First-principles data

crystal & symmetry & functional & density [g/cm³] & mean distance to the nearest neighbour [Å] & lattice constant a [Å] & lattice constant c [Å] & mean distance from the Pd site to its 12 nearest neighbours [Å] \\
\hline
trigonal Co2Pd & P-3m1 & PBEsol & 10.35 & 2.457 & 2.587 & 6.210 & 2.611 \\